Computed values

MgScCo4B4 (space group P4/mmm), neutral V_B center (site 1 of 2), relative to the pure elements, supercell of 40 atoms by PET-OMat-S (machine-learned potential) -> formation enthalpy 1.9 eV
MnPd2Au3Ni6 (space group Pmm2) by PBEsol -> density 12.79 g cm⁻³, mean nearest-neighbour distance 2.540 Å, lattice parameter a 2.716 Å, b lattice parameter 4.301 Å, length of lattice vector c 13.46 Å, mean interatomic distance between palladium and its 12 nearest neighbouring atoms 2.702 Å
Hf2PdCu (space group P4/mmm), (110) surface plane, d_slab = 9.2 Å by SCAN+rVV10 -> density of states N(E) averaged over approximately E_F ± 0.2 eV 0.989 states/eV per atom
CoCu2Al8 (space group C2/m), (001) surface, 9.9 Å film by vdW-DF-C09 (remark: doubtful: it includes the strain energy of another functional's geometry) -> γ_surf 1.4 J/m2
MoNi5 (space group P-62m), (10-10) surface, 7.5 Å film by HSE06 (remark: doubtful: it includes the strain energy of another functional's geometry) -> γ_surf 2.4 J/m2
Mo3Cr2N5 (space group P-6m2), neutral N vacancy (next to 6 Cr), 40-atom cell, from the pure elements by PBEsol -> formation enthalpy 1.0 eV
Ca2Ni6CuAg3 (space group Imm2) by PET-OMat-S (machine-learned potential) -> enthalpy of formation 0.0 eV per atom
AgCdInSe3 (space group Cm) by HSE06 -> minimum nearest-neighbour distance 2.551 Å
A15 Ta3Au, vanadium replacing gold, 6.25% V substitution by r2SCAN -> lattice parameter a 5.208 Å, ⟨d⟩ from the doped site to its 12 NNs 2.823 Å, relative change in volume per atom -0.149 %
CsBr2 (space group I4/mmm), (110) surface plane, d_slab = 13.8 Å by r2SCAN -> conduction band minimum below the vacuum level 3.6 eV
TlAu3O6 (space group C2/m) by SevenNet-0+D3(BJ) (machine-learned potential) -> enthalpy of formation -0.3 eV per atom
Sc2S2BrI (space group Pmm2) by LDA -> computed widest band gap in the vicinity of the Fermi level 1.575 eV, computed gap between the highest occupied and lowest unoccupied levels 1.575 eV
CaAg2GaS4 (space group I-42m) by LDA -> density of states N(E) averaged over approximately E_F ± 0.2 eV 0.293 states/eV per atom
tetragonal SrHfO3 (space group I4/mcm) by WC (remark: doubtful: it includes the strain energy of another functional's geometry) -> enthalpy of formation -3.4 eV per atom [measured: SrHfO3 (monoclinic): formation enthalpy = -1783.6 kJ/mol (298 K)]
Nb3ReSe8 (space group Cm) by rev-vdW-DF2 -> volume per atom 21 Å³/atom
YWN2 (space group Pnma), P_N center (next to 3 W and 3 Y), substituted fraction x = 1/16 by r2SCAN+D3(BJ)-ATM -> substitution energy E_sub 2.8 eV